First-principles data

When the reaction SiH2Cl2(g) → SiH2Cl* + Cl* (dissociative adsorption) at the two atoms of one dimer (bare Si and bare Si) on Si(001)-(2×1) with H on the surrounding sites and one subsurface Ge atom right under the reaction site (2.36 nm² surface cell) is calculated with transition-state theory on ωB97M-V//r²SCAN+rVV10 (remark: r2SCAN+rVV10 missed its lab check on barriers), the base-10 logarithm of the rate constant (s⁻¹) at 800 °C, with the adsorbed state as the initial state is 11.2 and the base-10 logarithm of the rate constant (s⁻¹) at 1000 °C, with the adsorbed state as the initial state is 11.3. We ran PW6B95-D3(BJ)//ωB97X-D3(BJ) on the gas-phase ligand exchange SiH2I2 + Zn(C2H5)2 → SiH2ICH2CH3 + Zn(C2H5)I (remark: not checked against measurements) and found that its 298 K reaction enthalpy is -118.3 kJ mol⁻¹. We ran rev-vdW-DF2//r²SCAN+rVV10 on the reaction Mo(CO)5* + H2 → Mo(CO)4(H2)* + CO on amorphous Si3N4 with 4.3 NH2 and 4.3 NH per nm², carrying the product of Mo(CO)6 → Mo(CO)5* + CO (1.16 nm² supercell) (remark: not checked against measurements; its edge-sharing tetrahedra may be unusually reactive; one patch of a glass that a learned potential made; the slab has a lower form) and found that its reaction energy from the separated reactants to the adsorbed products is 0.90 eV, its reaction energy to the fully separated products, referenced to the separated reactants is 1.11 eV and its energy cost of desorbing the volatile by-product is 0.21 eV. When a Pca2_1 Hf0.5Zr0.5O2 (001) slab in vacuum (6 cation layers) (polar axis c, Hf and Zr in alternate planes, with 1 × (O replaced by N on the positive face and H⁺ added on the negative face) per 26 Å² cell) is calculated with r²SCAN+rVV10 (remark: not checked against measurements), the surface energy per unit area (mean of both faces, relative to the crystal and free NH3 and H2O at 0 K) is 2.7 J m-2, the excess energy over the bulk monoclinic (P21/c) polymorph and free NH3 and H2O molecules at 0 K is 773.5 meV per cation and the energy of the parent bulk crystal relative to the bulk monoclinic (P21/c) phase is 39.3 meV per cation. We ran r²SCAN on r²SCAN+rVV10 geometries on a C atom (in a molecule with no bond to the surface; bonded to 2 H, N and C; one of 3 alike) of intact adsorbed NEt3 on (101)-oriented α-cristobalite SiO2 with a single-silanol surface concentration of 4.9 × 10¹⁴ cm⁻² (adsorbate coverage of 0.61 per nm²) and found that its Q_Bader of C (ground state) is 0.37 e, its Bader charge on C in the core-hole state, including the charge of the hole is -0.77 e, its Bader electron gain ΔN of the adsorbate in response to core ionization (overestimates the transferred charge) is 0.06 and its full span of initial-state C 1s XPS shifts within the set of like atoms (highest − lowest) is 0.18 eV. When the band of the rock of GeH3 bonded to Ge (2 modes per cell) at the reacting site before the step GeH3* → GeH* + H2(g) (at the two atoms of one dimer (Ge-GeH3 and Ge-H)) on Si(001)-(2×1) surface terminated with hydrogen except at the reaction site (cell area 2.4 nm²) is calculated with rev-vdW-DF2, the intensity-weighted ⟨ν̃_harm⟩ is 438 cm-1. We ran r²SCAN+rVV10 on a gain peak (mostly the O-H stretch of weakly hydrogen-bonded OH bonded to Hf) in the infrared difference spectrum (after less before, reacting groups only, field normal to the surface, 20 cm-1 line width) of the step Mo(CO)6 → Mo(CO)5* + CO on hydroxylated monoclinic HfO2(-111) with terminal and bridging OH densities of 2.3 and 2.3 nm⁻² respectively (cell area 1.3 nm²) (remark: not checked against measurements; the product may have lower forms) and found that its IR intensity gained per cell (single-line equivalent at equal height) is 6.4 km/mol. We ran transition-state theory on r²SCAN+rVV10 on the reaction Zn-O + H2O → Zn-OH + H-O of one molecule with one Zn-O bond in amorphous InGaZnO4 (at one 1.97 Å bond picked for a low transition state, with the attacked Zn bonded to 4 O, and the leaving O to 2 Zn and 2 In at angles of 84°, 113° and 166° to the bond) (remark: not checked against measurements; a learned potential made the glass; other bonds change too; may be several orders of magnitude too high; the search is unsure in glasses with a metal; includes the molecule's move from another atom, where it may react more easily; the attacked bond doesn't fully break; no tunnelling or back reaction) and found that its common logarithm of the rate constant in s⁻¹ at T = 25 °C, given a molecule neighboring the bond is 9.1. When C at the Ga position (C_Ga) in gallium phosphide (defect charge +1, concentration 1e20 cm⁻³, carrier-phonon scattering not included) is calculated with PBEsol (partly with r²SCAN force constants) + T-matrix and Boltzmann transport (remark: the same calculation in r2SCAN missed its lab check on dopants that give free carriers), the average inverse relaxation time for phonon-defect scattering at 0.5 THz (mass term only) is 0.0074 ns⁻¹, the average inverse relaxation time for phonon-defect scattering at 1 THz (mass term only) is 0.12 ns⁻¹, the average inverse relaxation time for phonon-defect scattering at 1.5 THz (mass term only) is 0.67 ns⁻¹, the average inverse relaxation time for phonon-defect scattering at 2 THz (mass term only) is 2.6 ns⁻¹ and the average inverse relaxation time for phonon-defect scattering at 3 THz (mass term only) is 25 ns⁻¹. When the reaction Ti* + 4 F* + 3 CH4(g) → Ti vacancy + TiF(CH3)3(g) + 3 HF(g) at a top Ti atom (originally bonded to 4 O and 2 F) on fluorinated anatase TiO2(101) (10.3 F nm⁻²) (1.16 nm² surface cell) is calculated with ωB97M-V//r²SCAN+rVV10 (remark: r2SCAN+rVV10 missed its lab check on which materials etch), the energy change of the overall reaction per etched atom is 10.08 eV. We ran r²SCAN + SOC + Boltzmann transport with a constant relaxation time on LuNi2 Laves phase (Fd-3m, No. 227) (DFT-r2SCAN optimised crystal structure) (remark: the same calculation in r2SCAN missed its lab check on Hall coefficients for a constant mean free path) and found that its 295 K ordinary Hall coeff. (low field, − for electrons, + for holes) is 2.94 ×10⁻¹⁰ m³/C. When polar o-ZrO2 with 6.25% of the cations replaced by Cd and 3.12% of the O sites left vacant as compensation (zero stress, single Zr30Cd2O62 SQS cell, homogeneous polarization switching with polar and spacer layers interchanged) is calculated with HSE06 on r²SCAN+rVV10 geometries (remark: not checked against measurements), the switching barrier Eb is 46.8 meV per formula unit. When gaseous VBr3 (name: vanadium tribromide) is calculated with B2GP-PLYP-D3(BJ)//ωB97X-D3(BJ) (remark: not checked against measurements), the vertical photodetachment energy of the anion is 3.56 eV. We ran PBE0-D3(BJ)/SMD//B3LYP-D4 on acetic acid-induced Ta–O scission in TaO(OH)2-OTaO(OH)2 (a cluster mimicking Ta2O5) in aqueous medium (3 extra explicit H2O, [etchant] = 1 M, incoming ligand coordinates to the metal first) (remark: this method missed its lab check; the metal has fewer neighbors than in many solids, so may react far more easily than its film; the metal may hold too few waters; ωB97M-V's barriers on metals are below measured ones; forms with a further bridge, which can be much lower, were left out) and found that its maximum Gibbs energy rise from the reactants or any minimum to a later transition state at 25 °C is 71.5 kJ mol⁻¹ and its common logarithm of the transition-state theory (TST) rate per bond per second in 1 molar etchant at 25 °C is 0.3. When the elementary step Al(C2H5)3* + RhF6* → Al(C2H5)3F* + RhF5* on Al/Rh-terminated RhAl(110) is calculated with rev-vdW-DF2 (remark: this method missed its lab check; a lower minimum lies just before the saddle; the saddle is mainly another motion than the bond's breaking; further bonds break past the saddle; the top lies below the separated reactants or products), the reaction barrier referenced to the separately adsorbed reactants is -1.10 eV. We ran PBEsol ΔSCF on r²SCAN geometries on a Cu interstitial (Cu_i) in gallium arsenide (charge +1, atom: Cu with 4 As at 2.50 to 2.51 Å and 6 Ga at 2.87 to 2.89 Å, part of the defect) (remark: such values missed their lab check, which had only other elements; one k-point can split like atoms by about 0.3 eV) and found that its Cu 2p core-level shift with respect to Cu_Ga in the -2 charge state is 1.50 eV. We ran scalar-relativistic ωB97M-V on a single gas-phase pair of neutral Cl and Rh atoms (pair energy minus the sum of the isolated-atom energies, lowest state found) (remark: not checked against measurements) and found that its interatomic potential energy U(r) at r = 1.2 Å is 39.34 eV, its interatomic potential energy U(r) at r = 1.3 Å is 23.81 eV, its interatomic potential energy U(r) at r = 1.4 Å is 13.84 eV, its interatomic potential energy U(r) at r = 1.5 Å is 7.340 eV, its interatomic potential energy U(r) at r = 1.6 Å is 3.099 eV and its interatomic potential energy U(r) at r = 1.8 Å is -1.396 eV. We ran HSE06 on r²SCAN geometries on a Ga atom (neighbours O at 1.81, 1.85, 1.86 and 1.87 Å; nearest metal Zn at 2.75 Å; 4.11 Å from the defect) at an O vacancy (charge +1; the missing O was bonded to 1 Ga and 3 Zn; nearest metals Ga at 1.6 Å, Zn at 2.0 Å, Zn at 2.2 Å, Zn at 2.3 Å and Zn at 3.2 Å) in amorphous oxide of Ga and Zn in the atomic ratio 1:2 (remark: not checked against measurements; a learned potential made the glass; this method's Ga and In couplings were 30 to 70% too small in two measured radicals; the isotropic part lacks core polarization; this form is never the stable one in HSE06) and found that its A_iso(⁶⁹Ga) is 42.8 MHz, its smallest-magnitude principal value of the ⁶⁹Ga hyperfine tensor is 40.7 MHz, its principal value of A(⁶⁹Ga) with the second-largest magnitude is 40.8 MHz and its ⁶⁹Ga hyperfine principal value (largest in magnitude) is 46.8 MHz. We ran ωB97X-D3(BJ) on gaseous GaMe2(OH)⁻ (doublet, anion of: hydroxodimethylgallium) (remark: the ion is at best metastable) and found that its smallest gallium–carbon internuclear separation (central atom to ligand) is 2.023 angstrom, its center-to-ligand d_max(Ga–C) is 2.037 angstrom, its gallium–oxygen distance is 1.891 angstrom, its angle between two Ga–C bonds is 113 °, its narrowest C–Ga–O angle is 106 ° and its widest angle at gallium between Ga–C and Ga–O bonds is 109 °. When Cl at the C position complexed with a H interstitial (Cl_C–H_i) in 4H-silicon carbide (4H polytype, charge -1, C1 but nearly Cs symmetry, local vibrational mode: the highest of 3, mainly a stretch of Si-H) is calculated with r2SCAN, the proportion of the vibrational mode's kinetic energy localised on the hydrogen of the defect is 0.98 and the angle of the mode eigenvector to the crystallographic c axis at the defect's hydrogen atom is 0 °. We ran RPBE on rescaled r²SCAN geometries on silver (Fm-3m, No. 225) (remark: not checked against measurements) and found that its bulk ballistic conductance per unit area along [10-1] at room temperature is 0.867 ×10¹⁵ S/m². We ran r²SCAN+rVV10 on the reaction La-O + NH3 → La-NH2 + H-O of one molecule with one La-O bond in amorphous-phase LaAlO3 (single typical site, bond length 2.59 Å, first shell of target La: 7 O, of leaving O: 1 Al and 3 La, angles to the bond at O: 92°, 99°, 102°) (remark: this method missed its lab check on reaction energies; a learned potential made the glass; other bonds change too; the search is unsure in glasses with a metal) and found that its ΔG of reaction at 25 °C, 1 bar per gas is 1.84 eV, its ΔG of reaction at 400 °C, 1 bar per gas is 2.47 eV and its ΔG of reaction at 900 °C, 1 bar per gas is 3.28 eV. When the etch reaction CuCl2(s) + 2 CO(g) → CuCl2(CO)2(g) of bulk crystalline CuCl2 (C2/m) is calculated with RPBE//r²SCAN+rVV10 (remark: only r2SCAN+rVV10 has a lab check's verdict), the energy change of the overall reaction per etched atom is -0.07 eV. When the reaction CH3C(CH)NCCH* → CH3C(C)NCCH* + H* on Co/Si-terminated CoSi(100) is calculated with harmonic transition-state theory on r²SCAN+rVV10//rev-vdW-DF2 (remark: the same calculation in rev-vdW-DF2 missed its lab check on barriers; the slab's lower magnetic state isn't used), the log10 of the forward rate constant in s⁻¹ at 200 °C is 1.3, the log10 of the forward rate constant in s⁻¹ at 300 °C is 3.4, the log10 of the forward rate constant in s⁻¹ at 400 °C is 4.9 and the log10 of the reverse reaction rate per site in s⁻¹ at unit coverages and 300 °C is 6.9. We ran DD-RSH-CAM on Sn at the S position (Sn_S) in tungstenite (tungsten disulfide) (P63/mmc, No. 194) and found that its zero-phonon line (ZPL) for electron capture at q = 0 is 0.95 eV, its relaxation energy for electron capture in charge state 0 is 0.14 eV, its ⟨ħω⟩ (e⁻ capture, initial q = 0) is 22 meV, its Huang–Rhys factor (lower bound) for electron capture in the 0 charge state is 6.6, its classical electron capture barrier ΔEb (initial charge 0) is 1.12 eV and its luminescence band maximum for radiative capture of an electron by the defect with charge 0 is 0.81 eV. We ran RPBE//rev-vdW-DF2 on the formation of RuCl3* and SiClI3* from RuCl4* and SiI3* on the Ru/Si-terminated (110) facet of CsCl-structured RuSi (remark: the path may rise further; only an estimate, as no saddle converged; further bonds break past the saddle) and found that its reaction barrier referenced to the separately adsorbed reactants is 1.38 eV. When the gas-phase dissociative electron attachment e⁻ + AlH2(nPr) → AlH(nPr)⁻ + H is calculated with B2GP-PLYP-D3(BJ)//ωB97X-D3(BJ) (remark: not checked against measurements), the thermodynamic energy threshold E_thr at 0 K is 2.61 eV. When the reaction Li* + F* + SiCl4(g) → Li vacancy + LiCl(g) + SiFCl3(g) at a top Li atom (originally bonded to 5 F) on LiF(100) facet (1.18 nm² surface cell) is calculated with rev-vdW-DF2//r²SCAN+rVV10 (remark: r2SCAN+rVV10 missed its lab check on which materials etch), the energy change of the overall reaction per etched atom is 3.03 eV. We ran scalar-relativistic PBE0 on a single gas-phase pair of neutral Ge and Y atoms (pair energy minus the sum of the isolated-atom energies, lowest state found) (remark: not checked against measurements) and found that its interatomic potential energy U(r) at r = 0.3 Å is 8004.4 eV, its interatomic potential energy U(r) at r = 0.35 Å is 5399.4 eV, its interatomic potential energy U(r) at r = 0.4 Å is 3751.3 eV, its interatomic potential energy U(r) at r = 0.45 Å is 2674.5 eV, its interatomic potential energy U(r) at r = 0.5 Å is 1972.5 eV and its interatomic potential energy U(r) at r = 0.6 Å is 1086.4 eV. When SnO2 (space group P42/mnm) with 1.04% of the O atoms replaced by F (5.7×10²⁰ cm⁻³) (periodically doped with neutral impurities, r2SCAN cell parameters from before doping, excluding SOC) is calculated with r2SCAN (remark: not checked against measurements), the Fermi level position above the conduction band edge of the undoped host in the rigid-band approximation (RBA) at the same electron count is 0.899 eV and the N(EF) of the undoped host with rigid bands filled to the same electron concentration is 1.2e+21 per eV per cm³. When an isolated pair of neutral F and Cr atoms (lowest electronic state found, spin-unrestricted) is calculated with scalar-relativistic Hartree-Fock (remark: unlike r2SCAN's), the twice the total spin projection (2S_z) at 0.9 Å is 3. We ran r²SCAN-D4//PBE0-D3(BJ) on the gas-phase reaction InH2Et → InH3 + C2H4 (remark: not checked against measurements) and found that its ΔH_298K for the reaction is 103.7 kJ mol⁻¹.